At the optB88-vdW//rev-vdW-DF2 level, the SiCl₄ adsorbate on Rh(100) (remark: the same calculation in rev-vdW-DF2 missed its lab check on binding energies) shows a harmonic free energy of adsorption at 10 Pa (200 °C) of 0.46 eV, a harmonic free energy of adsorption at 10 Pa (300 °C) of 0.69 eV and a harmonic free energy of adsorption at 10 Pa (400 °C) of 0.92 eV.

At the rev-vdW-DF2 level, CH2CHCHCH2 adsorbed on Al-terminated Ni2Al3(10-11) (remark: this method missed its lab check on binding energies) shows a harmonic free energy of adsorption at 10 Pa (200 °C) of -1.20 eV, a harmonic free energy of adsorption at 10 Pa (300 °C) of -0.91 eV and a harmonic free energy of adsorption at 10 Pa (400 °C) of -0.64 eV.

According to rev-vdW-DF2, Al(C2H5)2I adsorbed on Al/Cu-terminated η2-CuAl(001) (axes b < c < a) (remark: this method missed its lab check on binding energies) has a harmonic free energy of adsorption at 10 Pa (200 °C) of -0.50 eV, a harmonic free energy of adsorption at 10 Pa (300 °C) of -0.22 eV and a harmonic free energy of adsorption at 10 Pa (400 °C) of 0.06 eV.

According to rev-vdW-DF2, Al(N(CH3)2)2(Me-amd) adsorbed on Al-terminated NiAl(100) (Me-amd: N,N'-dimethylacetamidinate) (remark: this method missed its lab check on binding energies) has a harmonic free energy of adsorption at 10 Pa (200 °C) of -2.15 eV, a harmonic free energy of adsorption at 10 Pa (300 °C) of -1.76 eV and a harmonic free energy of adsorption at 10 Pa (400 °C) of -1.38 eV.